Calculated properties

| crystal | case | functional | remark | shortest Si-Si bond distance [Å] | length of the longest silicon–silicon bond [Å] | bond length between surface Si and adsorbate I [Å] |
|---|---|---|---|---|---|---|
| F–Si(100)(2×1) with one Si–F bond per dimer atom | surface Si atom (bonded to 3 Si, and to I of the adsorbate; 1.5 Å below the adsorbate-free surface's top heavy atom) beside reacted SiH2I2 (split into FH2ISi (with F from the slab, with no bond to the surface) and I (on Si)), coverage 0.85 per nm² | r2SCAN+rVV10 | other products may be lower | 2.35 | 2.41 | 2.45 |